Computed values

Within hybrid DFT (HSE06), a complex of a titanium substitutional on magnesium and a nitrogen substitutional on oxygen in magnesium oxide (charge -1, spin 1, about C2 symmetry, nucleus: Mg with 1 N at 2.07 Å and 5 O at 2.13 to 2.15 Å, 2.93 Å from the atom with the most spin, mean of 2 alike) is found to have a ²⁵Mg NQCC of -8.79 MHz, a quadrupolar asymmetry parameter η$_{Q}$ of 0.04, an atomic spin population (Voronoi partitioning) of 0.007 electrons and an integrated d spin density inside the atomic PAW sphere of 0.001 electrons.